Simulation summary

NbAs (space group I41md), freestanding 0.68 nm thick membrane with (112) surface orientation, made, 6 atomic layers, unlike faces with the top one Nb-terminated, with 3.2 N atoms/nm² adsorbed in an ordered layer on the top face by RPBE on rescaled r2SCAN geometries (remark: functionals differ widely on its moments) -> largest local magnetic moment on any atom 0.00 Bohr magnetons
HfN (space group Fm-3m), freestanding 0.44-nm-diameter nanowire oriented along the [100] direction, 6 atoms per repeat, as Hf3N3 by DFT-r2SCAN (remark: magnetic here, unlike the bulk, perhaps spuriously; another spin state competes) -> largest local magnetic moment on any atom 0.03 Bohr magnetons, minimum local magnetic moment (negative if antiparallel to the largest) 0.00 Bohr magnetons, sum of local magnetic moments per 6-atom cell 0.06 Bohr magnetons